Computed values

We ran PBEsol+DMFT on Ni7Si (P-6m2) and found that its largest local d moment surviving at long times in the paramagnet is 0.284 μB, its instantaneous d-shell moment (maximum over sites) is 1.033 μB and its mass enhancement factor is 1.880. When trigonal BaSrCo4O8 (P-31m) is calculated with PBEsol+DMFT (remark: not the ground state), the largest local d moment surviving at long times in the paramagnet is 3.646 μB and the instantaneous d-shell moment (maximum over sites) is 3.686 μB.